Calculated properties

According to DFT (PBEsol), a cluster of 3 bismuth atoms on a (0001)-oriented 4H-SiC substrate passivated with one H per uppermost Si atom (lowest-energy structure found, unreacted with the surface) (remark: the same calculation in r2SCAN+rVV10 missed its lab check) has a binding energy per atom against free atoms (positive if bound) of 1.90 eV.
At the DFT (PBEsol) level, Nb_4 cluster on the clean GaN(10-10) surface (lowest-energy structure found, unreacted with the surface) (remark: the same calculation in r2SCAN+rVV10 missed its lab check; the program warned about an electronic state; the flat form isn't level) shows a binding energy per atom against free atoms (positive if bound) of 6.02 eV.
At the DFT (PBEsol) level, a 4-atom Nb cluster on bare ZrN(100) (lowest form found, unreacted with the surface) (remark: the same calculation in r2SCAN+rVV10 missed its lab check; the program warned about an electronic state) shows a binding energy per atom against free atoms (positive if bound) of 6.32 eV.
According to HSE06+D3(BJ)//r2SCAN+rVV10, Sb_2 on clean rutile TiO2(110) (lowest-energy structure found, unreacted with the surface) (remark: the same calculation in r2SCAN+rVV10 missed its lab check; depends on the slab's thickness) has a binding energy per atom against free atoms (positive if bound) of 2.14 eV.
At the HSE06+D3(BJ)//r2SCAN+rVV10 level, a 4-atom Re cluster on monolayer MoS2 (lowest form found, unreacted with the surface) (remark: the same calculation in r2SCAN+rVV10 missed its lab check; rests on an intact structure that is metastable against reacting with the surface) shows a binding energy per atom against free atoms (positive if bound) of 4.02 eV.
At the rev-vdW-DF2 level, a 6-atom Mn cluster on Si(111), with one CH3 on each top Si atom (lowest form found, unreacted with the surface) (remark: the same calculation in r2SCAN+rVV10 missed its lab check; may include a change of the surface itself; rests on an intact structure that is metastable against reacting with the surface; its magnetic state differs between methods) shows a binding energy per atom against free atoms (positive if bound) of 1.54 eV and an energy to split into adsorbed clusters of 3 and 3 atoms of 4.59 eV.
At the DFT (PBEsol) level, a 2-atom Nb nanocluster on the hydroxylated α-Al2O3(0001) surface carrying 15.3 bridging OH per nm² (lowest-energy structure found, unreacted with the surface) (remark: the same calculation in r2SCAN+rVV10 missed its lab check; may include a change of the surface itself; rests on an intact structure that is metastable against reacting with the surface; the program warned about an electronic state) shows a binding energy per atom against free atoms (positive if bound) of 3.58 eV.
At the rev-vdW-DF2 level, a 6-atom Bi cluster on bare Ge(100), with buckled dimers (p(2×2)) (lowest form found, unreacted with the surface) (remark: the same calculation in r2SCAN+rVV10 missed its lab check) shows a binding energy per atom against free atoms (positive if bound) of 3.09 eV, an energy to split into adsorbed clusters of 4 and 2 atoms of 0.30 eV and an energy to split into adsorbed clusters of 3 and 3 atoms of 1.01 eV.
At the DFT (PBEsol) level, a 6-atom Nb cluster on Ir(111) (lowest form found, unreacted with the surface) (remark: the same calculation in r2SCAN+rVV10 missed its lab check; the program warned about an electronic state) shows a binding energy per atom against free atoms (positive if bound) of 7.52 eV.
At the r2SCAN+rVV10 level, 5-atom Pd cluster on α-SiO2(101) (cristobalite) with a surface F density of 4.9 nm⁻² (lowest-energy structure found, unreacted with the surface) (remark: this method missed its lab check) shows a binding energy per atom against free atoms (positive if bound) of 2.23 eV.
According to DFT (PBEsol), a 6-atom Nb cluster on TiN(111), with a full layer of NH in the places of the next N (lowest form found, unreacted with the surface) (remark: the same calculation in r2SCAN+rVV10 missed its lab check; a larger cell may hold a lower, longer shape; rests on an intact structure that is metastable against reacting with the surface; the program warned about an electronic state; a cluster reacted with the surface in this method; an idealized termination; the flat form isn't level) has a binding energy per atom against free atoms (positive if bound) of 5.94 eV.